Computed values

* monoclinic BaAuZn11 in #12: r2SCAN meta-GGA resistivity times mean free path along worst axis 20.8 ×10⁻¹⁶ Ω m²
* tetragonal Sr9Tl4H in #87: r2SCAN meta-GGA reflectance (450 nm) 46 %, reflectance (550 nm) 50 %, reflectance (633 nm) 53 %, reflectance (650 nm) 54 %